Compound, Space group, Case, Method, Remark, Electron affinity [eV], observed
(11-20) rhombohedral ordered Cd0.25Hg0.75Te surface, #160, 9.2 Å slab, r2SCAN+D3(BJ)-ATM, "doubtful: the cells may differ in a second way, such as a distortion that only some of them made, so their differences needn't come from the stated change", 4.10, -
tetragonal ThNI, #129, "atomically thin sheet, layer count 3", MS2, -, 3.19, -
trigonal HgBr2, #164, "atomically thin sheet, layer count 2", rev-vdW-DF2, -, 5.37, -
(001) orthorhombic BaSn2O3 surface, #74, 10.3 Å slab, optPBE-vdW, -, 3.06, -
GaPbIO6, P312, "(11-20) surface, 5.2 Å film", HSE06, -, 3.56, -
(001) monoclinic Ba2In2O5 surface, #12, 11.9 Å slab, r2SCAN+D3(BJ)-ATM, -, 3.21, -
(100) tetragonal NaAcPb2S4 surface, #139, 8.9 Å slab, HSE06, -, 2.93, -
CdO, P63/m, "(0001) surface, 3.7 Å film", PBEsol, -, 4.43, -
Na2TiO3, C2/c, "(001) surface, 5.0 Å film", HSE12s, -, 1.00, -
(10-10) trigonal ordered Sn0.25Si0.25Ge0.5 surface, #164, "d_slab = 3.6 Å, hydrogen termination", r2SCAN+SOC, -, 3.47, -
(010) monoclinic Al2O3 surface, #14, 6.0 Å slab, mBEEF, -, 3.41, Al2O3 (phase not stated): electron affinity 1.92 eV
(010) orthorhombic BaZnO2 surface, #33, 11.0 Å slab, HSE06, -, 1.08, -
(11-20) rhombohedral NaCd4As3 surface, #166, 4.4 Å slab, r²SCAN, -, 3.69, -
(110) orthorhombic CsKAgSb surface, #40, 10.2 Å slab, r2SCAN+D3(BJ), -, 1.23, -
(10-10) trigonal MgZn2F6 surface, #162, 8.8 Å slab, HSEsol, -, 2.80, -
(11-20) rhombohedral ZnMoF6 surface, #148, 5.2 Å slab, HSE12s, -, 4.14, -
(11-20) rhombohedral CaZnPH surface, #166, 8.0 Å slab, HSE06, -, 2.37, -
(010) monoclinic AlBN2 surface, #7, 16.9 Å slab, LDA, -, 2.58, -
(100) monoclinic TlSbF6 surface, #12, 7.6 Å slab, PBEsol, -, 4.34, -
Hg2ZnSe3, P3m1, "(11-20) surface, 8.4 Å film", r²SCAN, -, 4.53, -
PbSbO2I, P21/m, "(010) surface, 10.6 Å film", MS0, -, 3.01, -
(110) monoclinic Pb6S5Te surface, #10, 7.3 Å slab, PBEsol, -, 4.13, -
(010) orthorhombic CuNiSbS3 surface, #19, 11.1 Å slab, optB86b-vdW, -, 5.13, -
(11-20) trigonal SnHgS2 surface, #164, 5.4 Å slab, PBEsol, -, 4.56, -